## beta-gallium oxide [C2/m], V<sub>Ga</sub>, charge +1, spin 1, on the Ga site with 4 O at a mean 1.84 Å, about C1 symmetry, nucleus: Ga with 4 O at 1.80 to 1.99 Å, 6.39 Å from the atom with the most spin
DD-PBE0 on HSE06 geometries results
remark: a lower, rearranged state exists; the state is in doubt
C<sub>Q</sub>(⁶⁹Ga): 52.7 MHz
N↑ − N↓ in the atom's Voronoi cell: -0.001 electrons

## gaseous PdMe⁺, singlet, cation of: methylpalladium
ωB97X-D3(BJ) results
zero-point energy E<sub>ZP</sub>: 0.954 eV
minimum harmonic frequency ω<sub>min</sub>: 570 cm-1
highest normal-mode frequency (harmonic): 3166 cm-1

## amorphous InGaZnO<sub>4</sub> with a low mass density of 5.53 g cm⁻³, In atom (bonded to 5 O at 2.06 to 2.32 Å), quenched sample no. 1, free of defects
r2SCAN meta-GGA results
remark: such values missed their lab check, which had only other elements; a learned potential made the glass
¹¹⁵In quadrupole coupling C_Q (eQV_zz/h): -300 MHz
EFG asymmetry parameter η: 0.26

## monoclinic HfO2 [P21/c], Sn on Hf's site next to a vacancy of O, charge -1, spin 1/2, on the O site with 3 Hf at a mean 2.08 Å, about C1 symmetry, nucleus: Sn with 3 O at 2.12 to 2.44 Å, part of the defect and with the most spin
HSE06 hybrid DFT results
N↑ − N↓ in the atom's Voronoi cell: 0.381 electrons
local s-channel spin population (PAW-sphere projection): 0.206 electrons
p-projected spin magnetization within the atom's PAW sphere: 0.165 electrons
atomic d spin population ρ<sub>d</sub> (PAW sphere): 0.004 electrons
atomic f spin population ρ<sub>f</sub> (PAW sphere): 0.002 electrons

## InMe3 adsorbed on fluorinated rutile TiO2(110), with 5.2 terminal F and 5.2 bridging F per nm², coverage 0.87 per nm², reacted: split into InCH3 (on F and O) and C2H6 (unbound), 2 In-C bonds opened and 1 C-C bond formed
r2SCAN+rVV10 results
remark: not checked against measurements; depends on the slab's thickness; the surface is metastable, as it has a lower form; other products may be lower
E<sub>ads</sub> for reactive adsorption from the gas phase (negative if exothermic): -3.47 eV

## hydrogen–copper neutral-atom pair in isolation, energies in the center-of-mass system, collision at zero impact parameter, lowest state found
scalar-relativistic r2SCAN results
remark: not checked against measurements
turning-point distance for a collision energy of 1000 eV: 0.1584 Å
turning-point distance for a collision energy of 3000 eV: 0.0796 Å

## clean TiN(100), reaction Ru(C6H6)(chd) → Ru(chd)* + C6H6* (Ru(C6H6)(chd) = (benzene)(1,3-cyclohexadiene)ruthenium) at a full inhibitor layer of butanethiol (bound by BuSH → C4H9S* + ½ H2; 5.6 per nm²), less one molecule per cell,, 1.78 nm² periodic slab, gas held at 10 Pa
transition-state theory on optB88-vdW//r2SCAN+rVV10 results
remark: not checked against measurements; from a constrained structure, not a true saddle; its electronic state is in doubt; the final products' energy is unknown; the inhibitors move aside, over an unknown barrier; the reference layer relaxed to a lower form; with estimated vibrations
log10 of the net rate per site in s⁻¹ at 150 °C, ignoring competing reactions: -44.7
log10 of the net rate per site in s⁻¹ at 250 °C, ignoring competing reactions: -36.3
log10 of the net rate per site in s⁻¹ at 350 °C, ignoring competing reactions: -30.6

## B at the Σ5 (310)[001] symmetric tilt grain boundary in bcc Mo, interstitial, 3.19 solute atoms per nm²
LAK + Landauer transport results
remark: the same calculation in r2SCAN missed its lab check on pure metals' clean boundaries; the solute changed the boundary's structure
segregation-induced change in GB specific resistance: 0.298 fΩ m²
areal resistance: 1.00 fΩ m²
1 − T̄ (T̄ = mean electron transmission probability): 54.2 %
specific Landauer conductance (per unit area): 0.5420 ×10¹⁵ S/m²

## face-centered cubic gold, geometry optimized at the r²SCAN level
LAK results
ρ₀λ product (constant mean free path approximation): 8.51 ×10⁻¹⁶ Ω m²

## bare ruthenium(0001), pentakis(dimethylamido)tantalum adsorbed on a full inhibitor layer of (dimethylamino)trimethylsilane (bound by SiMe3(NMe2) → SiC5H14N* + ½ H2; 1.9 per nm²), less one molecule per cell,, supercell area of 1.57 nm²
transition-state theory on r2SCAN+rVV10 results
remark: not checked against measurements; with estimated vibrations
E<sub>a</sub>(molecular desorption, 250 °C) in the Arrhenius rate law: 1.35 eV
base-10 logarithm of the Arrhenius A factor for non-dissociative desorption in s⁻¹ at 250 °C: 19.6
common logarithm of k<sub>des</sub> in s⁻¹ for the molecularly adsorbed species leaving intact at 150 °C: 3.5
common logarithm of k<sub>des</sub> in s⁻¹ for the molecularly adsorbed species leaving intact at 250 °C: 6.6
common logarithm of k<sub>des</sub> in s⁻¹ for the molecularly adsorbed species leaving intact at 350 °C: 8.7

## methylated amorphous SiO2 (a model of SiOCH), with 2.8 Si-CH3 and 1.4 OH per nm², reaction HexSH → C6H13S* + H* (by S-H scission, opening one of the surface's Si-O bonds; HexSH = hexanethiol), 1.45 nm² cell, gas at 10 Pa
transition-state theory on r2SCAN+rVV10 results
remark: this method missed its lab check on sticking probabilities; one patch of a glass that a learned potential made; the product can fall back, so it assumes a further step that takes 1 s; the slab may have a lower form; with estimated vibrations
log10 of the net rate per site in s⁻¹ at 150 °C, ignoring competing reactions: -26.5
log10 of the net rate per site in s⁻¹ at 250 °C, ignoring competing reactions: -24.3
log10 of the net rate per site in s⁻¹ at 350 °C, ignoring competing reactions: -22.8
log10 of the net rate per site in s⁻¹ at 450 °C, ignoring competing reactions: -21.7

## transition state 2 for aqueous-phase rupture of the Si–N bond by H₂O in a Si(NH<sub>2</sub>)<sub>3</sub>-NHSi(CH<sub>3</sub>)<sub>3</sub> cluster representing SiCN, 3 further explicit waters, in pure water, associative path; at this point: H transfer
B3LYP-D4/C-PCM results
length of the Si–N bond to the leaving group: 1.833 Å
unsigned wavenumber of the imaginary mode: 789 cm-1

## gaseous WS, name: tungsten monosulfide
binary-encounter-Bethe (BEB) theory on Hartree-Fock orbitals with an ωB97M-V threshold results
remark: not checked against measurements; its ionization threshold is unsure; Hartree-Fock's electronic state may differ from DFT's; a ground state's spin is unsure
Maxwellian electron-impact ionization rate coefficient at T<sub>e</sub> = 2 eV: 7.2e-16 m³/s
Maxwellian electron-impact ionization rate coefficient at T<sub>e</sub> = 3 eV: 4.2e-15 m³/s
Maxwellian electron-impact ionization rate coefficient at T<sub>e</sub> = 5 eV: 2.1e-14 m³/s
Maxwellian electron-impact ionization rate coefficient at T<sub>e</sub> = 10 eV: 8.4e-14 m³/s

## Cu at the Mo/SiO<sub>2</sub> coincidence phase boundary, (110) plane of Mo against the O-terminated (0001) plane of α-quartz SiO<sub>2</sub>, areal solute density 1/1.19 nm⁻², commensurate 17:6 surface cells, θ = 4.7°, ε(SiO<sub>2</sub>) = -0.9%, -4.3%
r2SCAN meta-GGA results
remark: this method missed its lab check; an idealized interface, with no sites tried inside the SiO2; the partner has distorted; the conductor would break within itself first; the fracture surfaces are metastable; the bare oxygen-rich face may have a lower form
change in Griffith work of interfacial separation per solute atom (Rice-Wang, negative if embrittling), solute on the molybdenum fracture surface: -1.03 eV
solute-induced change in work of separation, with the solute on the Mo side after fracture: -0.14 J m⁻²

## initially bare wurtzite ZnO(10-10) after substituting 2 Br for each of 3.0 O per nm², cell area 1.34 nm²
r2SCAN+rVV10 results
remark: a rebuilt layer, which a real surface needn't reach; from a provisional projection
mean ICOHP per Br-Zn bond, added Br with 2 Zn neighbors: -1.68 eV
mean ICOBI per Br–Zn bond, added Br with 2 Zn neighbors: 0.29

## anatase-phase TiO<sub>2</sub> in which tellurium replaces 4 of the titanium atoms in 8 formula units, space group P1, single quasi-random configuration, relaxed stress-free cell
r2SCAN+rVV10 results
remark: not checked against measurements; the anatase cell is partly reconstructed; functionals give different forms of the anatase cell
min(a, b, c): 3.632 Å
median of the lattice constants a, b and c: 3.938 Å
max(a, b, c): 11.572 Å
cell volume per formula unit: 40.89 Å³
largest atomic shift from an ideal position: 1.63 Å